Simulation summary

At the r2SCAN level, Sr2InOsO6 [P21/c] shows a field gradient Vzz (Os) of 1.05 ×10²¹ V/m², a field gradient's asymmetry (Os) of 0.69, a quadrupole coupling size (Os) of 21.8 MHz and a highest NQR line (Os) of 11.8 MHz.
According to r2SCAN, HfPt8 [I4/mmm] has a field gradient Vzz (Hf) of -2.23 ×10²¹ V/m², a quadrupole coupling size (Hf) of 182 MHz and a highest NQR line (Hf) of 39.0 MHz.
At the r2SCAN+rVV10 level, Ba2HgS3 [Pnma] shows a field gradient Vzz (Hg) of -3.71 ×10²¹ V/m², a field gradient's asymmetry (Hg) of 0.43, a quadrupole coupling size (Hg) of 34.7 MHz and a highest NQR line (Hg) of 17.9 MHz.
According to r2SCAN, FeNb3Se6 [P6_322] has a field gradient Vzz (Se) of 6.77 ×10²¹ V/m² and a field gradient's asymmetry (Se) of 0.55.
At the r2SCAN level, CrPd14Au [P4/mmm] shows a field gradient Vzz (Cr) of 0.68 ×10²¹ V/m², a quadrupole coupling size (Cr) of 2.46 MHz, a highest NQR line (Cr) of 1.23 MHz, a field gradient Vzz (Au) of 2.51 ×10²¹ V/m² and a field gradient's asymmetry (Au) of 0.00.
At the r2SCAN level, Sc2AuSi3 [Fmmm] shows a field gradient Vzz (Au) of 6.38 ×10²¹ V/m², a field gradient's asymmetry (Au) of 0.23, a quadrupole coupling size (Au) of 84.4 MHz and a highest NQR line (Au) of 42.6 MHz.
According to r2SCAN, ZrNiPt2 [P4/mmm] has a field gradient Vzz (Pt) of 13.1 ×10²¹ V/m² and a field gradient's asymmetry (Pt) of 0.80.
At the r2SCAN level, Zr6NbAu [I4/mmm] shows a field gradient Vzz (Au) of 1.86 ×10²¹ V/m² and a field gradient's asymmetry (Au) of 0.00.
According to r2SCAN+rVV10, NiAuBi4 [C2/c] has a field gradient Vzz (Au) of 11.3 ×10²¹ V/m² and a field gradient's asymmetry (Au) of 0.39.
According to r2SCAN, Sr2NiIrGa4 [Amm2] has a field gradient Vzz (Ir) of 19.0 ×10²¹ V/m² and a field gradient's asymmetry (Ir) of 0.27.
According to r2SCAN, Sc4Pt2AgAu [R-3m] has a field gradient Vzz (Pt) of 0.60 ×10²¹ V/m², a field gradient's asymmetry (Pt) of 0.00, a field gradient Vzz (Au) of 1.42 ×10²¹ V/m² and a field gradient's asymmetry (Au) of 0.00.
At the r2SCAN level, RaCaOsO6 [P312] shows a field gradient Vzz (Os) of -2.50 ×10²¹ V/m², a field gradient's asymmetry (Os) of 0.00, a quadrupole coupling size (Os) of 51.9 MHz and a highest NQR line (Os) of 26.0 MHz.